According to HSE06 on r2SCAN geometries, an O atom (bonded to 1 Ga and 2 Zn; 3.67 Å from the defect) at interstitial H (charge -1; as H on metal; nearest metals In at 1.7 Å, Ga at 2.7 Å, Zn at 3.0 Å, Zn at 3.3 Å and Ga at 3.5 Å) in underdense amorphous InGaZnO4 of density 5.24 g/cm³ (remark: such values missed their lab check; a learned potential made the glass; usually not the lowest form at this charge) has a ¹⁷O quadrupole coupling constant (C_Q) of -4.52 MHz.